DFT results

Calculations on a Zn atom (bonded to 4 O; 2.19 Å from the defect) at an O vacancy (charge 0; the missing O was bonded to 1 In and 3 Zn; nearest metals In at 1.6 Å, Zn at 1.8 Å, Zn at 2.2 Å, Zn at 2.6 Å and In at 3.2 Å) in amorphous InGaZnO4 with LAK on r²SCAN geometries (remark: such values missed their lab check; a learned potential made the glass) yield a ⁶⁷Zn NQCC (C_Q) of 36.5 MHz.